First-principles data

B3As2Sb (I-4m2), biaxially strained by -1% in the (001) plane
functional: PBEsol on HSE06 bands + SOC
μ_n (directional avg., T = 300 K): 1208 cm2/V·s
average electron mobility in the strained plane at room temperature: 952.8 cm2/V·s
electron mobility μ_e normal to the strain plane at room temperature: 1718 cm2/V·s
orientation-averaged mobility of holes at room temperature: 5875 cm2/V·s
300 K average hole mobility in the plane of the applied strain: 5485 cm2/V·s
mobility of holes along the normal to the strained plane at room temperature: 6656 cm2/V·s